Ni4MgSi [Cmmm, No. 65]; DFT (r2SCAN); total magnetic moment per atom: 0.00 μB/atom
Yb2SbF7 [Cmcm]; DFT (PBE); total magnetic moment per atom: 0.00 μB/atom
LiMgAlF6 [P312]; hybrid DFT (HSE06); total magnetic moment per atom: 0.00 μB/atom
aluminum antimonide [Cmcm, No. 63]; DFT (PBE); total magnetic moment per atom: 0.00 μB/atom
Mn2BiCaO6 [P2_1/m, No. 11]; DFT (r2SCAN); total magnetic moment per atom: 0.70 μB/atom
PdV3C [Pm-3m, No. 221]; DFT (r2SCAN); total magnetic moment per atom: 0.00 μB/atom
Al8NiFe4 [I-42m, No. 121]; DFT (r2SCAN); total magnetic moment per atom: 0.00 μB/atom
Lu2CoRhO6 [P21/c]; r²SCAN+U; total magnetic moment per atom: 0.00 μB/atom
Ni2KO4 [Pmmn, No. 59]; r²SCAN+rVV10 (remark: the magnetic order is undecided); total magnetic moment per atom: 0.14 μB/atom
CoNiF6 [P2_1/c, No. 14]; r²SCAN+U; total magnetic moment per atom: 0.00 μB/atom
Ni9TiSc2 [R-3m, No. 166]; DFT (PBE); total magnetic moment per atom: 0.00 μB/atom
AuMnSb [I-4m2, No. 119]; DFT (r2SCAN); total magnetic moment per atom: 0.00 μB/atom